Computed values

| crystal | case | method | TS distance between the H and Si atoms that become bonded [angstrom] | R(C-H) in the transition-state geometry, bond broken [angstrom] | TS bond length of the shorter of the two Si–C bonds that are cleaved [angstrom] | R(Si-C) in the transition-state geometry, longer of the two bonds broken [angstrom] | νi(TS), lower bound [cm-1] |
|---|---|---|---|---|---|---|---|
| Si(001) 2×1 surface without co-adsorbates | reaction CH(CH3)2* → H* + C3H6(g) (β-hydride elimination; the group's β H atom goes to a surface Si atom that is two bonds from its site) at the two atoms of one dimer (Si-CH(CH3)2 and Si-H), 2.36 nm² surface cell | r2SCAN+rVV10 | 1.55 | 2.02 | 2.11 | 2.95 | 467 |